rock-salt TlCl [Fm-3m], -2% biaxial strain in the (110) plane
functional: PET-OMat-S (machine-learned potential)
remark: without LO-TO splitting
highest zone-center phonon: 77 cm-1
experiment: unstrained TlCl (CsCl type, Pm-3m): zone-centre TO phonon 63.7 cm⁻¹

Cs4Rb4ZnHgBi4 [C2/m]
functional: HSE
calculated band gap: 0.85 eV

La3Ga5SnO14 [P321], biaxial ε∥ = -3%, (0001) plane
functional: HSE
calculated band gap: 5.31 eV
experiment: unstrained La3Ga5SnO14 (langasite family, P321): band gap 4.6 eV

CuGeF6 [R-3]
functional: HSE
largest spin moment on one atom: 0.889 μB